DFT results

Within r2SCAN meta-GGA, Al on Si's site with added H near the interface of nitrided SiO2 on the polar faces of 4H-SiC (5.8 Å into the 4H-SiC from interface 1, the Si face, (0001), of 4H-SiC against nitrided SiO2) (remark: one site in one model; not checked against measurements) is found to have an energy gained by moving H from an interstitial site 4.9 Å into 4H-SiC to the bound site, EF at the valence-band edge of 4H-SiC of 0.79 eV, an Eb (positive = bound) vs. H_i at 4.9 Å depth in 4H-SiC, EF = (EV + EC)/2 of 4H-SiC of 1.11 eV and a binding energy of H (positive for bound) referenced to the H interstitial 4.9 Å deep in 4H-SiC, EF at the conduction-band minimum of 4H-SiC of -0.57 eV.